compound  space group  functional  result
monoclinic Hf2Ga2Al  C2/m, No. 12  r2SCAN  average volume per atom 18 Å³ per atom
tetragonal PdZnIn  I4/mmm, No. 139  r2SCAN  unscreened plasma energy of the conduction electrons 7.10 eV; lowest plasmon energy 12.34 eV; plasmonic quality factor −ε1/ε2 at 633 nm 1.4; solar absorptivity of the opaque material 28 %; luminous transmittance of a 10 nm thick film 43 %; spectral width of the hyperbolic regime 0.00 eV
trigonal SrMg3Al8  P3m1, No. 156  r2SCAN  B0 61 GPa
rhombohedral LaTiAs2  R-3m, No. 166  r2SCAN  average volume per atom 23 Å³ per atom